{"compound": "cubic zinc sulfide (ZnS)", "space_group": "No. 216", "system": "aluminum replacing zinc at the intrinsic stacking fault on the (111) plane, net charge +1 e", "method": "DFT (r2SCAN)", "net atomic charge of Al from Bader analysis, site nearest the fault plane [e]": 2.36, "nearest-neighbor distance of Al on the site nearest the fault plane [Å]": 2.279, "Bader charge on Al in the bulk-like region far from the fault [e]": 2.36, "nearest-neighbor distance of Al far from the fault [Å]": 2.277}
{"compound": "gas-phase protolysis WH2Cp2 + CH3CH(CH3)OH → WH(CH3CH(CH3)O)Cp2 + H2", "method": "ωB97M-V//ωB97X-D3(BJ)", "Eckart tunnelling correction κ for the highest-energy TS at 100 °C": 4.4, "Eckart tunnelling correction κ for the highest-energy TS at 200 °C": 2.2, "Eckart tunnelling correction κ for the highest-energy TS at 300 °C": 1.7, "Eckart tunnelling correction κ for the highest-energy TS at 400 °C": 1.4}
{"compound": "otherwise clean InP(110)", "system": "reaction SH* → S* + H* (decomposition of an adsorbed fragment; the group's H moves to a surface P atom that is three or more bonds from its site, and its S atom bonds to a surface In atom that is two bonds from its site) at two bonded surface atoms (In-SH and P-H), 1.47 nm² cell", "method": "r2SCAN+rVV10", "remark": "not checked against measurements", "reaction energy, E(products) − E(reactants) [eV]": 0.48, "energy of reaction to the product, lowest-energy site found [eV]": 0.40}
{"compound": "monoclinic HfO2", "space_group": "P21/c", "system": "C on O's site next to Sc on Hf's site, in its lowest form at each charge", "method": "DD-r2SCAN", "remark": "not checked against measurements", "relaxation volume (charge state +2, electron reservoir at the VBM) [Å³]": -3.6, "relaxation volume of the defect with charge +2, electron chemical potential at the CBM [Å³]": -1.1}
{"compound": "OH on acac-precovered Mo(321) (1.8 acac/nm²)", "system": "1.67 nm² cell, acac: acetylacetonate", "method": "rev-vdW-DF2", "remark": "this method missed its lab check on clean surfaces; the layer has a lower arrangement that the search missed", "formation energy with H2O(g) and H2(g) as reference states [eV]": -1.79}
{"compound": "amorphous In-Ga oxide (In:Ga = 1:5)", "system": "H atom (of a hydroxyl; nearest O at 0.987 and 1.71 Å; its O has Ga at 1.84 Å (which has 4 O), In at 2.15 Å (6 O)) at interstitial H (charge +1; as a hydroxyl; nearest metals Ga at 2.2 Å, Ga at 2.5 Å, In at 2.6 Å, Ga at 2.8 Å and Ga at 3.0 Å)", "method": "DFT (r2SCAN)", "remark": "such values missed their lab check, which had only other elements; a learned potential made the glass", "²H QCC (C_Q) [MHz]": 0.223, "η_Q": 0.14}
{"compound": "gaseous GaMe2(SiCl3)", "system": "name: dimethyl(trichlorosilyl)gallium", "method": "binary-encounter-Bethe (BEB) theory on G0W0 levels//ωB97X-D3(BJ)", "remark": "not checked against measurements", "total electron ionization cross section at 10 eV [Å²]": 0.0649, "total electron ionization cross section at 12 eV [Å²]": 0.628, "total electron ionization cross section at 15 eV [Å²]": 3.23, "total electron ionization cross section at 20 eV [Å²]": 8.88, "total electron ionization cross section at 30 eV [Å²]": 16.3, "total electron ionization cross section at 50 eV [Å²]": 21.9}
{"compound": "second transition state in the aqueous oxidation of the Si-Si bond of SiF3-SiF3 (a cluster model of silicon) by peracetic acid", "system": "3 further explicit waters, etchant at 1 mol/L, multistep oxidation; at this point: Si-O forms", "method": "ωB97M-V/SMD//B3LYP-D4", "Wiberg bond index of the Si–Si bond to the leaving group": 0.81, "IAO charge on the central Si atom [e]": 1.58, "leaving-silicon IAO charge [e]": 1.61}
{"compound": "m-HfO2(010) between Pt(111) electrodes", "system": "Hf atom (bonded to 7 O at 2.08 to 2.22 Å; 1.9 Å from the defect's centre; 5.1 Å into the monoclinic HfO2(010) from the electrode's outer plane) at an O vacancy (4.1 Å into the monoclinic HfO2(010) from the electrode's outer plane) in a stack", "method": "LAK ΔSCF on r2SCAN geometries", "remark": "atoms' shifts narrowly missed their lab check; one small model of the interface; atoms move off their sites; the defect has rebonded away from its first site; the frozen core made Hf's shifts 21% too large in test molecules", "Hf 4f core-level shift relative to the same atom in the defect-free structure [eV]": 0.37}
{"compound": "initially bare Si(100), with buckled dimers (p(2×2)), then modified (added Br: 8.5 per nm²)", "system": "recoil ejection of Br from the surface, kick along the outward normal to the Br atom, which has 1 Br-Si bond to the surface and is outermost, 1.18 nm² cell at 0 K", "method": "r2SCAN molecular dynamics", "remark": "not checked against measurements", "estimated outward kinetic energy E_k retained by Br3Si after ejection by a recoil of 3.668 eV [eV]": 0.34, "estimated outward kinetic energy E_k retained by Br3Si after ejection by a recoil of 4.035 eV [eV]": 0.54, "estimated outward kinetic energy E_k retained by Br3Si after ejection by a recoil of 4.884 eV [eV]": 0.67, "estimated outward kinetic energy E_k retained by Br3Si after ejection by a recoil of 5.283 eV [eV]": 0.78}
{"compound": "amorphous In-Ga-Zn-O (In:Ga:Zn = 10:1:1)", "system": "O atom (neighbours In at 2.11 Å (which has 5 O), In at 2.20 Å (6 O), In at 2.24 Å (6 O), In at 2.27 Å (6 O)), sample 5, generated by quenching, no defect introduced, smeared by 1 eV, energy axis anchored to the peak position measured for ZnO", "method": "r2SCAN with half a core hole", "remark": "not checked against measurements; a learned potential made the glass", "oxygen K-edge photoabsorption cross section at peak 1 of 2 [Mb]": 1.08, "O K-edge XAS peak cross-section (peak 2 of 2) [Mb]": 1.02}
{"compound": "alpha-Al2O3", "system": "Rh-on-Al substitution (RhAl), charge -2, spin 1, about C3 symmetry, nucleus: Rh with 6 O at 2.13 to 2.27 Å, part of the defect and with the most spin", "method": "DD-PBE0 on HSE06 geometries", "remark": "transition-metal guests' couplings missed their lab check; the orbital term is left out, and may be large", "isotropic hyperfine constant a_iso of rhodium-103 [MHz]": 75.8, "anisotropic ¹⁰³Rh hyperfine constant b (A∥ = a + 2b) [MHz]": 1.47}
{"compound": "1T-SnS2-monolayer-supported Al5 cluster", "system": "energetically preferred flat adsorption geometry", "method": "r2SCAN+rVV10", "shortest Al-Al distance in the cluster [Å]": 2.54, "closest contact with a surface S atom [Å]": 2.34, "cluster net spin magnetic moment from Hirshfeld analysis [μ_B]": 0.0, "cluster/support interaction energy with the isolated cluster kept at its adsorbed geometry (positive for attraction) [eV]": 5.96}
{"compound": "O vacancy with 2 N in place of 2 O beside it near the interface of SiO2 on the polar faces of GaN", "system": "depth 0.7 Å in a-SiO2 from interface 1 with the Ga face (0001) of GaN", "method": "hybrid DFT (HSE06)", "remark": "one site in one model; involves a charge at which two N have bonded as N2 or its anion; the defect moves or rebonds away from this site; includes a wider rearrangement of the stack; its depth differs with its charge; this method missed its lab check", "+3/+1 trap level above the GaN valence band edge [eV]": 1.00}
{"compound": "Si2CN4", "space_group": "Aea2", "system": "Fe on C's site", "method": "DFT (r2SCAN)", "Q_Bader(Fe), q = -3 [e]": 1.12}
{"compound": "single adatom of Ni at a step of type A (square microfacet) on Pd(111)", "method": "RPBE", "remark": "the slab's magnetism may be an artefact", "energy change on moving from the terrace to the foot of the step [eV]": -0.727}
{"compound": "reaction Ru(Me-amd)2(CO)2(g) + HCHO(g) → Ru(s) + 2 C2H2(g) + 4 HCN(g) + 3 CO(g) + 6 H2(g)", "system": "Me-amd: N,N'-dimethylacetamidinate", "method": "r2SCAN+rVV10//rev-vdW-DF2", "remark": "this method missed its lab check, putting depositions too far uphill", "reaction energy without zero-point or thermal corrections [eV]": 15.84, "thermodynamic driving force as ΔG of reaction at 200 °C, each gas at 1 bar [eV]": 5.25, "thermodynamic driving force as ΔG of reaction at 300 °C, each gas at 1 bar [eV]": 3.44, "thermodynamic driving force as ΔG of reaction at 400 °C, each gas at 1 bar [eV]": 1.61}
{"compound": "(Sc, P) co-doped monoclinic Hf0.5Zr0.5O2 (P21/c) with 6.25% Sc and 6.25% P on the cation sites", "system": "zero external stress, random alloy modelled by one Hf14Zr14Sc2P2O64 SQS", "method": "r2SCAN+rVV10", "effective coordination number around Sc": 5.6, "mean bond length at Sc sites [Å]": 2.096, "effective coordination number around Hf": 6.5, "mean bond length at Hf sites [Å]": 2.116, "effective coordination number around Zr": 6.4, "mean bond length at Zr sites [Å]": 2.132}
{"compound": "Ni(CH2CHCH2)2/NiAl(100) (Al-terminated)", "method": "rev-vdW-DF2", "closest Ni(ads)–Al(surf) contact [Å]": 2.35, "shortest bond between an Ni atom of the adsorbate and an Ni atom of the surface [Å]": 2.71, "closest C(ads)–Al(surf) contact [Å]": 2.03, "max. Ni-C bond length (adsorbate) [Å]": 2.20, "longest carbon-carbon bond length in the adsorbate [Å]": 1.55}
{"compound": "YAG (Y3Al5O12)", "space_group": "No. 230", "system": "Cu-on-Y substitution (CuY)", "method": "DFT (r2SCAN)", "remark": "the spin is unsure", "number of unpaired spins in charge state -1": 1, "number of unpaired spins in charge state -2": 0.0}
{"compound": "m-ZrO2", "system": "Ti–O complex (Ti_Zr–O_i), charge -1, spin 1/2, about C1 symmetry, nucleus: O with 1 O at 2.04 Å and 3 Zr at 2.09 to 2.22 Å, 2.04 Å from the atom with the most spin", "method": "hybrid DFT (HSE06)", "remark": "this charge is never the stable one", "¹⁷O A_iso [MHz]": -53.1, "axial component of the ¹⁷O hyperfine tensor, (A∥ − A_iso)/2 [MHz]": -65.8, "¹⁷O quadrupole coupling constant [MHz]": -4.35, "quadrupolar asymmetry parameter η_Q": 0.32, "net unpaired spin inside the atomic Voronoi polyhedron [electrons]": 0.392, "local s-channel spin population (PAW-sphere projection) [electrons]": 0.009}
{"compound": "perovskite SrHfO3 with 1 C for Hf in 8 formula units", "system": "stress-free, space group P1, pseudocubic axes a ≤ b ≤ c, single domain at 0 K and fixed strain", "method": "r2SCAN+rVV10 with PBEsol's Born charges and ε∞", "remark": "not checked against measurements", "large-signal ε_r (E ∥ c, ±1 MV/cm)": 24.2, "field-induced polarisation along c at 1 MV/cm, stiffer sense [μC cm⁻²]": 2.03, "W_st at 1 MV/cm (along c, stiffer sense) [J/cm³]": 1.01, "induced polarization P_ind at E = 1 MV/cm (along c, softer polarity) [μC cm⁻²]": 2.08, "stored energy density at 1 MV/cm along c (softer field polarity) [J/cm³]": 1.05}
{"compound": "the gas-phase ligand exchange Ni(CH2CHCH2)Cp + SiCl4 → NiCpCl + SiCl3CH2CHCH2", "method": "r2SCAN-D4//ωB97X-D3(BJ)", "remark": "not checked against measurements", "molar reaction enthalpy Δ_rH at T = 298 K [kJ/mol]": 35.9}
{"compound": "4H-SiC", "space_group": "P63mc", "system": "Mg on Si's site next to interstitial C, 4H polytype, charge +1, spin 1/2, on the quasi-cubic site of Si, about Cs symmetry, nucleus: Si with 4 C at 1.87 to 1.88 Å, 2.52 Å from the atom with the most spin, mean of 2 alike", "method": "PBEsol on HSE06 geometries", "remark": "the isotropic part lacks core polarization", "²⁹Si isotropic hyperfine coupling constant [MHz]": -42.5, "silicon-29 dipolar hyperfine coupling constant (A∥ − A_iso)/2 [MHz]": -1.70}
{"compound": "a single Mg adatom on monolayer WSe2", "method": "rev-vdW-DF2", "remark": "the same calculation in r2SCAN+rVV10 missed its lab check on barriers", "hopping diffusion barrier E_hop along the lowest-barrier direction [eV]": 0.027}
{"compound": "hexagonal Os", "space_group": "No. 194", "system": "unsupported (0001) film with a thickness of 0.65 nm, made, thickness: 3 atomic layers, adsorbate: H (ordered, top side only), coverage: 7.7 atoms/nm²", "method": "DFT (r2SCAN)", "Fermi-level DOS normalized per conductor atom [states/(eV atom)]": 0.710}
{"compound": "adsorbed aluminum cluster of 2 atoms on clean RuAl(110)", "system": "lowest-energy geometry found, no chemical reaction with the support", "method": "DFT (PBEsol)", "remark": "the same calculation in r2SCAN+rVV10 missed its lab check", "island binding energy per atom with respect to well-separated adatoms (> 0 if bound) [eV]": 0.01, "single-atom removal energy, referenced to an isolated adatom on the surface [eV]": 0.02, "E_form per atom (vs. bulk metal) [eV]": -0.78, "per-atom atomisation energy of the adsorbed cluster into gas-phase atoms, leaving the clean slab [eV]": 4.59}
{"compound": "fluorine-doped rutile GeO2 (P42/mnm), 2.08% O-site substitution, 1.5×10²¹ cm⁻³", "system": "periodic neutral impurities, r2SCAN lattice of the undoped host, spin-orbit coupling neglected", "method": "TASK on r2SCAN geometries", "remark": "not checked against measurements", "VBM shift upon doping, with host-core alignment [eV]": -0.063, "unfolded spectral weight of the valence band maximum [%]": 98, "F-projected weight of the valence-band edge [%]": 0.2, "CBM shift upon doping, with host-core alignment [eV]": -0.137, "Bloch spectral weight of the CB edge [%]": 99, "F character of the CBM [%]": 0.5}
{"compound": "α-cristobalite SiO2(101) with a single-silanol density of 4.9 nm⁻²", "system": "band of the O-H stretch of weakly hydrogen-bonded OH bonded to Si (the lower in wavenumber of 2 such; one mode per cell) at the reacting site before the step O-H* + SiH3(NiPr2) → O-SiH3* + HNiPr2, supercell cross-section 1.6 nm²", "method": "rev-vdW-DF2", "remark": "such values missed their lab check in r2SCAN+rVV10", "harm. freq. [1/cm]": 3540}
{"compound": "In-Zn-O in the amorphous phase (In:Zn at. ratio 1:1)", "system": "H atom (of a hydroxyl; nearest O at 0.978 and 1.98 Å; its O has In at 2.16 Å (which has 6 O), In at 2.22 Å (5 O)) at interstitial H (charge -1; as a hydroxyl; nearest metals Zn at 2.5 Å, In at 2.6 Å, In at 2.8 Å, Zn at 2.8 Å and In at 3.5 Å)", "method": "LAK on r2SCAN geometries", "remark": "such values missed their lab check, which had only other elements; a learned potential made the glass; it may ionize in a larger cell; metals trap two of the electrons, and in HSE06 such forms are almost never as stable as charge +1; includes a lasting rearrangement of the glass", "²H QCC (C_Q) [MHz]": 0.256, "η_Q": 0.03}
{"compound": "bare Ir(111) surface", "system": "band of the symmetric Si-F stretch of F bonded to Si (one mode per cell) at the reacting site before the step F* + SiF3* → SiF4 (earlier: SiF4 dissociates at its bond to F), supercell cross-section 1.0 nm²", "method": "DFT (PBEsol)", "average bond length for the stretching mode [Å]": 1.603}
{"compound": "tantalum cluster containing 2 atoms, supported on platinum(111)", "system": "lowest-energy geometry found, no chemical reaction with the support", "method": "RPBE", "remark": "the same calculation in r2SCAN+rVV10 missed its lab check", "island binding energy per atom with respect to well-separated adatoms (> 0 if bound) [eV]": -0.47, "single-atom removal energy, referenced to an isolated adatom on the surface [eV]": -0.94, "E_form per atom (vs. bulk metal) [eV]": 0.49, "per-atom atomisation energy of the adsorbed cluster into gas-phase atoms, leaving the clean slab [eV]": 6.99}